Ga8P3As5 (space group P2, No. 3), V(P)^0 (site 2 of 2), 32-atom supercell, elemental reference states; LDA (remark: doubtful: it includes the strain energy of another functional's geometry); defect formation energy 3.59 eV
LiZrNiIn (space group F-43m, No. 216), Ni(In)^0, 32-atom supercell, elemental reference states; r2SCAN+rVV10; defect formation energy 2.77 eV
Zr2NiAl8 (space group P4/mmm, No. 123), Al(Zr)^0, 33-atom supercell, elemental reference states; HSE (remark: doubtful: it includes the strain energy of another functional's geometry); defect formation energy 2.42 eV
LaCu3Ga4 (space group P4/mmm, No. 123), H(i)^0, 32-atom supercell, elemental reference states; GGA-PBEsol; defect formation energy -0.32 eV
Ag5Cu4 (space group I4mm, No. 107), V(Ag)^0 (site 1 of 5), 36-site supercell, μ_Ag at the Ag-rich limit; LDA (remark: doubtful: it includes the strain energy of another functional's geometry); defect formation energy 1.38 eV
Ga7AlAs2Sb6 (space group Cm), neutral Ga vacancy (site 4 of 5), 32-atom cell, from the pure elements; GGA-PBEsol (remark: doubtful); defect formation energy 1.79 eV
CsRbMgSn (space group Amm2, No. 38), V(Mg)^0, 32-atom supercell, elemental reference states; TM (remark: doubtful: it includes the strain energy of another functional's geometry); defect formation energy 1.43 eV
ZrCrB (space group P4/nmm, No. 129), V(Cr)^0, 24-atom supercell, elemental reference states; HSE (remark: doubtful: it includes the strain energy of another functional's geometry); defect formation energy 2.67 eV
Cd3Hg4ZnTe8 (space group Pm, No. 6), V(Cd)^0 (site 3 of 3), 32-atom supercell, elemental reference states; r2SCAN+D4; defect formation energy 2.30 eV
K4Ta3NbO12 (space group Im-3m, No. 229), V(O)^0 (next to 1 Nb and 1 Ta), 40-atom supercell, elemental reference states; GGA-PBEsol; defect formation energy 5.78 eV
UPdSb2 (space group P4/nmm, No. 129), V(Pd)^0, 32-atom supercell, elemental reference states; PET-OMat-S (machine-learned potential); defect formation energy 0.95 eV
TaNb2Mo5 (space group I4/mmm, No. 139), Mo(Nb)^0, 32-atom supercell, elemental reference states; r2SCAN+D3(BJ)-ATM; defect formation energy 0.15 eV
LaAuOS (space group Cmme, No. 67), V(O)^0, 32-atom supercell, elemental reference states; r²SCAN; defect formation energy 6.50 eV
Ga4NAs3 (space group Amm2, No. 38), Li(i)^0, 32-atom supercell, elemental reference states; r2SCAN+D3(BJ)-ATM; defect formation energy -1.10 eV
Mo2SSe2Te (space group P-6m2), neutral Mo vacancy (next to 3 Se and 3 Te), 36-atom cell, from the pure elements; r²SCAN (remark: doubtful: it includes the strain energy of another functional's geometry); defect formation energy 4.04 eV
Mo3ReS4Se4 (space group Imm2, No. 44), Re(i)^0, 24-atom supercell, elemental reference states; HSE (remark: doubtful: it includes the strain energy of another functional's geometry); defect formation energy 3.98 eV
YbZn2As2 (space group P-3m1, No. 164), V(As)^0, 30-atom supercell, elemental reference states; MS1 (remark: doubtful: it includes the strain energy of another functional's geometry); defect formation energy 3.32 eV
Nb5WCN5 (space group Cm), neutral N vacancy (site 3 of 5), 36-atom cell, from the pure elements; r2SCAN+D3(BJ); defect formation energy 3.30 eV
Cu7Ge (space group Fm-3m, No. 225), Ge(Cu)^0 (next to 12 Cu), 32-site supercell, μ_Ge at the Ge-rich limit; r²SCAN (remark: doubtful); defect formation energy 0.23 eV
LiCuAl2Se4 (space group I-42m, No. 121), V(Li)^0, 32-atom supercell, elemental reference states; GGA-PBEsol; defect formation energy 2.38 eV
YIrZn (space group P31m, No. 157), Y(i)^0, 27-atom supercell, elemental reference states; LDA (remark: doubtful: it includes the strain energy of another functional's geometry); defect formation energy 1.11 eV
CrPt6Cu (space group Fm-3m), neutral Cu vacancy, 32-atom cell, from the pure elements; BEEF-vdW; defect formation energy 1.07 eV
La8Ga2Si (space group P-1, No. 2), V(La)^0 (next to 1 Ga, 3 La and 2 Si), 33-atom supercell, elemental reference states; GGA-PBEsol; defect formation energy 0.90 eV
SrCaPb2Te4 (space group P2/m, No. 10), V(Te)^0 (next to 1 Ca, 3 Pb and 2 Sr), 32-atom supercell, elemental reference states; PET-MAD-S 1.6 (machine-learned potential); defect formation energy 3.27 eV